Q: What does r²SCAN+rVV10 give for an O atom (in Cl3OW; bonded to W, and to Mo of the surface) of reacted WOCl4 (split into Cl3OW (on Mo) and Cl (on Mo)) on pristine Mo(110) (surface coverage 0.89 nm⁻²) (remark: other products may be lower)?
A: The internuclear distance of the oxygen-tungsten bond is 1.82 Å, the O(adsorbate)-Mo(surface) bond distance is 2.01 Å and the height relative to the topmost heavy atom of the surface before adsorption is 2.1 Å.